DFT results

Ti3AlC(001)/monoclinic HfO2(001)/Ti3AlC(001), Al atom (bonded to 1 O at 1.86 Å and 6 Ti at 2.73 to 3.18 Å; 2.8 Å from the defect's centre; in the electrode's outer plane) at Si on Ti's site (in the electrode's outer plane) in a stack / r2SCAN ΔSCF (remark: atoms' shifts narrowly missed their lab check; one small model of the interface; atoms move off their sites; the stack's own moments are left out; the frozen core made Al's shifts 12% off in test molecules) / ΔBE (Al 2p, same atom, with defect minus without): 0.84 eV